First-principles data

| crystal | space group | case | theory | remark | result |
|---|---|---|---|---|---|
| monoclinic Ag1 Br8 | No. 12 | - | vdW-DF3-opt2 | - | E_f -0.1 eV atom⁻¹ |
| trigonal Al1 Lu1 O6 Te1 | No. 149 | temperature: 300 | Boltzmann equation in PET-MAD, on a structure that the potential relaxed and DFT didn't | - | MLIP-BTE fraction of phonon thermal conductivity arising from intermode tunneling at 300 K 1 %; relative weight of the four-phonon channel in the scattering of phonons that carry heat, from MLIP-based Boltzmann transport at 300 K 5 %; MFP below which phonons contribute 50% of κ_lat at 300 K (ML potential, BTE) 50.7 nm |
| orthorhombic B2 Nb1 O6 Rb1 | No. 31 | - | r2SCAN | - | DOS effective mass of electrons mde 1.29 m₀; minimum directional electron effective mass 0.79 m₀; heaviest principal electron mass 2.23 m₀; energy separation to the next conduction band at the CBM 0.31 eV; valence-band DOS effective mass 5.53 m₀; minimum eigenvalue of the hole effective-mass tensor 2.01 m₀ |
| Si2ON2 | Pbcn | temperature: 300 | Boltzmann equation in PET-MAD, on a structure that the potential relaxed and DFT didn't | - | MLIP-BTE ⟨κ_lat⟩ at 300 K 61.83 W m-1 K-1; κL along the highest-κL direction (BTE, MLIP, 300 K) 73.19 W m-1 K-1; lattice thermal conductivity along the least conductive direction at 300 K (BTE, machine-learned potential) 40.12 W m-1 K-1; anisotropy factor κ_lat(max)/κ_lat(min) at T = 300 K from the BTE with MLIP force constants 1.82; κL,avg (300 K, isotopically pure, BTE, MLIP) 62.62 W m-1 K-1; mean frequency-normalised phonon linewidth at 300 K from MLIP-based Boltzmann transport 0.4 % |
| monoclinic O10 Te1 Ti2 U1 | No. 15 | - | r2SCAN | - | electronic part of the relative permittivity (εel) 4.82; frequency of the lowest Γ-point optical mode 68 cm⁻¹; ω_max(Γ) with LO–TO splitting 1008 cm⁻¹; average frequency ω_avg of the polar lattice vibrations 146 cm⁻¹ |
| K3Cu3P2 | R-3m | temperature: 300, doping: 20 | scattering in proportion to the density of states in r2SCAN | - | Seebeck coefficient at 300 K and an electron concentration of 10²⁰ cm⁻³ with a scattering rate proportional to the density of states -96 uV/K; thermoelectric power for 10²⁰ holes/cm³ at 300 K in the DOS scattering model 153 uV/K |
| monoclinic Hf1 O4 Pb2 | No. 14 | - | r2SCAN | - | electron effective mass m* 0.82 m₀ |
| LiTbPt2 | Fm-3m | - | PBEsol | 4f moments left out | magnetic moment 0.0 Bohr magnetons per atom |